At the LAK on r2SCAN geometries level, an O atom (bonded to 1 In and 2 Ga; 2.96 Å from the defect) at an O vacancy holding two H (charge +2; as one H on metal and a hydroxyl; the missing O was bonded to 2 In and 1 Ga; nearest metals Ga at 1.8 Å, In at 2.1 Å, In at 3.0 Å, Ga at 3.7 Å and Ga at 3.7 Å) in am-InGaZnO₄ (remark: such values missed their lab check; a learned potential made the glass) shows a ¹⁷O quadrupolar coupling constant C_Q of 4.82 MHz.